Computed values

PBEsol ΔSCF on r2SCAN+rVV10 geometries run on clean Cu(100), surface Cu atom (bonded to 8 Cu, and to Si of the adsorbate; level with the adsorbate-free surface's top heavy atom) beside reacted SiHCl3 (split into Cl2HSi (on Cu) and Cl (on Cu)), adsorption density 0.99 nm⁻² (remark: its lab check passed, but had no case like this; other products may be lower) finished: Cu 2p3/2 BE (vs. EF, one-point calibration to experiment) = 932.89 eV, ΔEB(Cu 2p3/2) relative to the substrate line = 0.08 eV